First-principles data

Q: What does WC give for BaZnSi3 (I-4m2)?
A: The density of states within about 0.2 eV of the Fermi level is 0.374 states/eV per atom.

Q: What does r²SCAN+D3(BJ) give for In3GaSe3S (R3m)?
A: The volume is 27.5 Å³/atom.